a free-standing (001) film of 6 cation layers cut from tetragonal (P42/nmc) ZrO2, indexed on a 3.6 × 3.6 × 5.2 Å cell, with 1 HF taken up on each face per 26 Å² cell by r2SCAN+rVV10 (remark: not checked against measurements; the film left that phase as it relaxed, and what it became depends on the search; the bare film is only metastable) → adsorption energy per HF relative to the bare film (negative if favorable) -2.458 eV